First-principles data

TiCl<sub>4</sub> on the fluorinated (0001) surface of wurtzite ZnO, bridging F density 5.6 nm⁻², intact molecule, surface coverage 0.92 nm^-2 | HSE06-D3//r2SCAN+rVV10 (remark: not checked against measurements; partly dissociated, with a bond stretched by over 18%; the slab has an unscreened polarization field; a bond of the surface opens) | adsorbate binding energy E<sub>b</sub> (more negative = stronger binding): -2.51 eV
amorphous In-Zn oxide (In:Zn = 1:1), O atom (bonded to 2 In and 2 Zn; 1.71 Å from the defect) at an O vacancy holding two H (charge +2; as one H on metal and a hydroxyl; the missing O was bonded to 4 In; nearest metals In at 2.0 Å, In at 2.1 Å, In at 2.4 Å, In at 2.6 Å and In at 3.5 Å) | DFT-r2SCAN (remark: such values missed their lab check; a learned potential made the glass) | ¹⁷O quadrupolar coupling constant C_Q: -2.93 MHz | quadrupole asymmetry parameter η: 0.41
rutile GeO<sub>2</sub> (P4<sub>2</sub>/mnm), substitutional N on the O site, charge-neutral, 1 unpaired spin | DFT-HSE06 | N–Ge distance to the 2 nearest Ge neighbors: 1.92 angstrom | radial force constant k<sub>r</sub> between N and each of its 2 nearest Ge neighbours: 11.5 eV/Å² | interatomic distance r(N–Ge) to the 3rd closest Ge atom: 1.93 angstrom | N–Ge stretching force constant for the 3rd nearest Ge atom: 9.9 eV/Å²
NH2 adsorbed on Si(111), with one Cl on each top Si atom, coverage 0.87 per nm², intact | r2SCAN+rVV10 (remark: distant slab atoms move, so it may depend on the cell's size; at best metastable, as a reacted form is lower in r2SCAN+rVV10) | adsorption-induced vacuum level shift: -0.32 eV | absolute Hirshfeld spin moment of the adsorbate: 0.11 Bohr magnetons
one Mo atom on an ideal, vacancy-free GaSe ML membrane (freestanding) | HSE06+rVV10 on r2SCAN+rVV10 geometries (remark: not checked against measurements; the top is a crossing of two electronic states; assumes that the spin changes freely) | penetration barrier through the sheet from the most stable site: 2.62 eV
Hf1 Si2 (Cmcm), Si-site vacancy, Wyckoff 4c site of Si, shortest interatomic distance 2.39 Å (to Si) | RPBE + defect scattering theory (remark: not checked against measurements; may not be converged with the cell's size) | orientationally averaged specific residual resistivity (dilute limit): 28.4 μΩ cm per at.%
initially clean AlN(10-10) after adsorption of 6.5 H atoms per nm², 0.93 nm² surface cell | HSE06//r2SCAN+rVV10 | change in the vacuum level from the unmodified surface, with potentials aligned deep in the slab: 0.66 eV
Si2 W1 (I4/mmm), disorder due to antisite defects, LRO parameter 0.50, ordered = 1, random = 0 | DFT-PBEsol (remark: the lattice partly rebuilt itself on relaxing; a cell changed shape, which a film might not allow) | g(E<sub>F</sub>), electronic density of states per atom at the Fermi level: 0.36 states/(eV atom) | energy per atom relative to the perfect crystal: 0.432 eV per atom